GaMe3 adsorbed on hydroxylated monoclinic ZrO2(-111), with 2.3 terminal OH, 2.3 bridging OH and 2.3 H2O per nm² (coverage 0.75 per nm², intact) was studied in r2SCAN+rVV10 (remark: a bond of the surface opens), where its surface preparation energy (distortion to the adsorption geometry) equals 0.57 eV, its molecular deformation energy on adsorption equals 0.31 eV, its adsorbate-slab interaction energy, excluding deformation energies equals -2.01 eV and its non-local dispersion part of the adsorption energy equals -0.40 eV. β-Si3N4(0001) with 6.0 Si-H and 6.0 NH per nm² and adsorbed WF6 (coverage 0.67 per nm², intact) was studied in r2SCAN+rVV10 (remark: the gap nearly closes, so it's sensitive to the cell and method), where its surface preparation energy (distortion to the adsorption geometry) equals 0.00 eV, its molecular deformation energy on adsorption equals 0.00 eV, its adsorbate-slab interaction energy, excluding deformation energies equals -0.35 eV and its non-local dispersion part of the adsorption energy equals -0.21 eV. Within r2SCAN+rVV10, SiH2I2 adsorbed on amorphous Al2O3 with 7.2 F per nm² (coverage 0.90 per nm², intact) (remark: one small patch, and a learned potential made the glass; the surface is metastable, as it has a lower form) is found to have a surface preparation energy (distortion to the adsorption geometry) of 0.16 eV, a molecular deformation energy on adsorption of 0.03 eV, an adsorbate-slab interaction energy, excluding deformation energies of -1.02 eV, a non-local dispersion part of the adsorption energy of -0.36 eV, a ΔZPE_ads of 0.02 eV and a highest harmonic vibrational frequency of the adsorbate of 2306 cm⁻¹. CH4 on OCH3-functionalized α-cristobalite SiO2(101) (4.9 OCH3 per nm²) (coverage 0.61 per nm², intact) was studied in r2SCAN+rVV10, where its surface preparation energy (distortion to the adsorption geometry) equals 0.01 eV, its molecular deformation energy on adsorption equals 0.00 eV, its adsorbate-slab interaction energy, excluding deformation energies equals -0.15 eV, its non-local dispersion part of the adsorption energy equals -0.10 eV, its ΔZPE_ads equals 0.04 eV and its highest harmonic vibrational frequency of the adsorbate equals 3146 cm⁻¹. Within r2SCAN+rVV10, SiMe2(NMe2)2 adsorbed on aminated monoclinic HfO2(001), with 3.8 bridging NH2 and 3.8 bridging OH per nm² (coverage 0.95 per nm², intact) (remark: the surface is metastable, as it has a lower form) is found to have a surface preparation energy (distortion to the adsorption geometry) of 0.02 eV, a molecular deformation energy on adsorption of 0.16 eV, an adsorbate-slab interaction energy, excluding deformation energies of -0.98 eV and a non-local dispersion part of the adsorption energy of -0.58 eV. SiHMe3 adsorbed on hydroxylated wurtzite ZnO(10-10), with 3.0 terminal OH, 3.0 bridging OH and 3.0 H2O per nm² (coverage 0.75 per nm², intact) was studied in r2SCAN+rVV10, where its surface preparation energy (distortion to the adsorption geometry) equals 0.01 eV, its molecular deformation energy on adsorption equals 0.02 eV, its adsorbate-slab interaction energy, excluding deformation energies equals -0.55 eV and its non-local dispersion part of the adsorption energy equals -0.31 eV. Within r2SCAN+rVV10, Pt(MeCp)Me3 adsorbed on Si(111), with one Cl on each top Si atom (coverage 0.87 per nm², intact) is found to have a surface preparation energy (distortion to the adsorption geometry) of 0.00 eV, a molecular deformation energy on adsorption of 0.01 eV, an adsorbate-slab interaction energy, excluding deformation energies of -0.48 eV and a non-local dispersion part of the adsorption energy of -0.37 eV. C2H6 on OH/H-terminated Ge(100)-(2×1), one of each per dimer, with the OH groups all on one side of the dimer row (coverage 0.78 per nm², intact) was studied in r2SCAN+rVV10, where its surface preparation energy (distortion to the adsorption geometry) equals 0.04 eV, its molecular deformation energy on adsorption equals 0.01 eV, its adsorbate-slab interaction energy, excluding deformation energies equals -0.29 eV and its non-local dispersion part of the adsorption energy equals -0.19 eV.